{"formula": "ZrPd2Au", "sg": "I4/mmm", "case": "(100) surface, 8.1 Å film", "xc": "HSE06", "WF [eV]": 4.13}